DFT results

We ran transition-state theory on r2SCAN+rVV10 on a single P adatom on clean TaC(100) (remark: this method missed its lab check on barriers) and found that its hopping rate per path in the easiest direction at 25 °C is 5e-05 s⁻¹, its hopping rate per path in the easiest direction at 100 °C is 0.094 s⁻¹, its hopping rate per path in the easiest direction at 250 °C is 500 s⁻¹ and its hopping rate per path in the easiest direction at 400 °C is 59000 s⁻¹. We ran ωB97M-V//ωB97X-D3(BJ) on the gas-phase dissociation Ru(vtms)(CO)4⁺ → Ru(vtms)(CO)3 + CO⁺ (vtms: vinyltrimethylsilane) (remark: not checked against measurements) and found that its energy of dissociation at 0 K is 8.27 eV. When the gas-phase protolysis ScHCl2 + H2 → ScH2Cl + HCl is calculated with ωB97X-D3(BJ), the first reactant's reacting Sc–Cl bond length is 2.28 Å, the Sc-Cl Mayer BO (reacting bond, reactant 1) is 1.05, the first reactant's Hirshfeld charge on scandium is 0.71 e, the interatomic distance of the second reactant's H–H bond involved in the reaction is 0.76 Å and the second-reactant H–H Mayer bond order for the bond that reacts is 1.00. We ran DD-r2SCAN on C on O's site in MgO (Fm-3m) (net spin 1 μB at charge +5 and 0 μB at charge +4) (remark: it has rearranged away from the named sites; one charge is never the lowest (negative U); an unsure charge correction; such barriers missed their lab check, and real ones can be far lower) and found that its classical hole-capture energy barrier from the crossing of the configuration-coordinate curves, initial charge +4 is 0.07 eV and its activation barrier for capture of a hole at charge +4, Marcus model is 0.07 eV. We ran rev-vdW-DF2 on the adsorbed Ta(CO)2 species on the N-terminated (10-11) facet of ε-phase TaN and found that its d_min(Ta–N), adsorbate Ta to surface N is 1.99 Å, its shortest bond from adsorbate Ta to surface Ta is 2.77 Å, its d_min(C–Ta), adsorbate C to surface Ta is 2.20 Å, its d_min(O–Ta), adsorbate O to surface Ta is 2.05 Å, its d_max(Ta-C) within the adsorbate is 2.14 Å and its d_max(C-O) within the adsorbate is 1.35 Å. We ran harmonic transition-state theory on rev-vdW-DF2 on the reaction Co(tmeda)Cl* + AlH3Cl* → CoH(tmeda)Cl* + AlH2Cl* on Al/Co-terminated CoAl(110) (tmeda: tetramethylethylenediamine) (remark: this method missed its lab check on barriers; a lower minimum lies just before the saddle; only an estimate, as no saddle converged) and found that its log₁₀(k1/s⁻¹), forward step, per site with θ = 1 for each adsorbed reactant, T = 200 °C is 13.0, its log₁₀(k1/s⁻¹), forward step, per site with θ = 1 for each adsorbed reactant, T = 300 °C is 13.1 and its log₁₀(k1/s⁻¹), forward step, per site with θ = 1 for each adsorbed reactant, T = 400 °C is 13.1. When the complex formed by a Zr atom occupying an Y lattice site and an O interstitial in cubic Y2O3 (Ia-3, cubic) (most stable configuration of each charge state) is calculated with DD-r2SCAN (remark: the supercell may bias an open shell's anisotropy; unreliable, as a carrier is only weakly bound; not checked against measurements), the P_min (q = -2, EF at VBM), lowest principal value of the elastic dipole tensor Pij (P > 0 for expansion) is 1.3 eV, the intermediate principal double-force moment of the defect (elastic dipole, positive = expansive), charge -2, Fermi level at the top of the valence band is 3.9 eV and the largest principal value of the elastic dipole tensor in charge state -2 with the Fermi level at the VBM (positive for lattice expansion) is 7.4 eV. We ran r2SCAN+rVV10 on a bilayer of GaSe-type GaInS2 (S-In-Ga-S from the bottom) on HfSe2 with its upper layer shifted 5/12 of the cell's long diagonal from AbC CbbC stacking (labels start at the bottom plane, anions in upper case, common lattice imposed by strain, AbC AccA falls at 1/3) (remark: not checked against measurements) and found that its energy relative to AbC AccA stacking is 9.62 meV per unit cell, its interlayer separation measured between the facing planes of atoms is 3.169 Å and its dipole potential step (upper vacuum relative to lower vacuum) is 373.8 mV. We ran DFT (r2SCAN) on Ni in an interstitial position in wurtzite GaN (P63mc, hexagonal) (charge state 0) (remark: such values missed their lab check) and found that its N 1s binding energy shift from the defect-free crystal in the initial-state approximation, for one atom 1.9 Å from the defect centre (lower value of 2 site types at this distance) is -0.25 eV, its initial-state N 1s core-level binding energy shift relative to the pristine crystal for an atom 1.9 Å from the defect center (higher value of 2 inequivalent site types at that distance) is 0.09 eV, its N 1s binding energy shift relative to defect-free bulk in the initial-state approximation (single atom 2.3 Å from the defect centre) is 0.11 eV, its N 1s binding energy shift relative to defect-free bulk in the initial-state approximation (single atom 2.8 Å from the defect centre) is -0.03 eV, its N 1s binding energy shift relative to defect-free bulk in the initial-state approximation (single atom 3.1 Å from the defect centre) is -0.11 eV and its N 1s binding energy shift relative to defect-free bulk in the initial-state approximation (single atom 3.2 Å from the defect centre) is -0.06 eV. We ran r2SCAN-D4//ωB97X-D3(BJ) on the gas-phase ligand exchange MoOF4 + TiCl4 → MoOClF3 + TiCl3F (remark: not checked against measurements) and found that its ΔrH(298 K) is -5.1 kJ/mol. When Cl on C's site next to vanadium (V, which isn't a vacancy) on Si's site in 4H-SiC (P63mc) (4H polytype, charge 0, spin 1, on the quasi-cubic site of C and the quasi-cubic site of Si, about Cs symmetry, nucleus: Si with 4 C at 1.84 to 1.90 Å, 3.17 Å from the atom with the most spin, mean of 2 alike) is calculated with DD-PBE0 on HSE06 geometries (remark: the isotropic part lacks core polarization), the ²⁹Si isotropic hyperfine coupling constant is -6.65 MHz and the anisotropic ²⁹Si hyperfine constant b (A∥ = a + 2b) is -0.59 MHz. When the SiH2Cl2* → SiHCl2* + H* step on Ni-terminated δ-Ni2Si (100) (indexed with b < a < c) bearing a precoverage of 22.9 Ni per square nanometre (periodic surface cell of 1.05 square nanometres) is calculated with optB88-vdW//rev-vdW-DF2 (remark: the same calculation in rev-vdW-DF2 missed its lab check on clean surfaces' barriers; the saddle is mainly another motion than the bond's breaking; it binds differently on the clean surface), the TS energy shift, covered minus clean surface, gas-referenced is 0.69 eV.